Compound  Space group  Theory  Mean electron effective mass [m_e]  experiment
tetragonal lead bismuth niobate  I4/mmm  DFT-r2SCAN  0.48  -
alpha-lithium metagallate  -  DFT-r2SCAN  0.43  -
rhombohedral Sr₃PbO₄  R3m  DFT-r2SCAN  1.06  -
monoclinic LuCuSeS  P2₁/m  r²SCAN+D4  0.73  -
V2O5  P4/nmm  r²SCAN+rVV10  1.56  -
GaBN2  R-3m  DFT-r2SCAN  0.51  -
orthorhombic HgCdAsBr  Pmma  r²SCAN+rVV10  0.19  -
NbSeS2  P-1  r²SCAN+rVV10  0.64  -
tetragonal MgBeTe₂  I4̄2d  r²SCAN+rVV10  0.38  -
rhombohedral Sn₂SeI₂  R3̄m  DFT-r2SCAN  0.30  -
γ′-GaSe  R-3m  r²SCAN+rVV10  0.16  GaSe (hexagonal, P63/mmc): electron mass = 1.6 m_e (along c)
RbTaS3  P63mc  r²SCAN+rVV10  1.05  -
ScOI  R-3m  DFT-r2SCAN  1.55  -
cubic CsHgBO₃  P2₁3  DFT-r2SCAN  0.35  -
cubic Ba₂PtTiO₆  Fm3̄m  DFT-r2SCAN  0.41  -
orthorhombic BiI₂Br  Pnma  r²SCAN+D4  0.71  -
orthorhombic CuAuI₂  Pccm  DFT-r2SCAN  0.24  -
cubic PbTiO3  Pm-3m  r²SCAN+rVV10  0.74  -
trigonal GST225  P3m1  r²SCAN+D4  0.29  -
rhombohedral MgCdSn₂O₆  R3  DFT-r2SCAN  0.27  -
monoclinic YHfTaO₆  Pc  DFT-r2SCAN  3.29  -
rhombohedral NbSBr  R3m  r²SCAN+D4  0.89  -
rhombohedral LaAgO₂  R3̄m  DFT-r2SCAN  0.83  -
CaGa2SiO6  C2  DFT-r2SCAN  0.39  -
Sr6Si2NH  C2/m  DFT-r2SCAN  0.34  -
orthorhombic diantimony triselenide  Pnma  r²SCAN+rVV10  0.40  electron mass = 2.2 m_e
YCuW2O8  P2/c  DFT-r2SCAN  2.72  -
In2TeSe2  I41md  r²SCAN+rVV10  0.21  -
TlLa5Te8  I-4  DFT-r2SCAN  0.91  -
cubic Ba₂HfTiO₆  Fm3̄m  DFT-r2SCAN  0.80  -
rhombohedral YPtI  R3̄m  r²SCAN+rVV10  0.99  -
orthorhombic Lu₂O₂IBr  Pmm2  DFT-r2SCAN  0.50  -